First-principles data

Formula & Method & Remark & Binding energy [meV/Å²] & Spacing [Å] & Interface dipole [eV] \\
\hline
2D heterostructure PtSTe/hafnium disulfide & r2SCAN+rVV10 & unreliable, as it has next to no gap & 14.7 & 3.56 & -0.209 \\
2D heterostructure SrFI/tin disulfide & r2SCAN+rVV10 & - & 9.96 & 3.65 & -0.0473 \\
2D heterostructure cadmium chloride/In2Se3-tet & r2SCAN+rVV10 & - & 9.89 & 3.40 & -0.0377 \\
2D heterostructure germanium diiodide/platinum dioxide & r2SCAN+rVV10 & - & 13.9 & 3.12 & -0.232 \\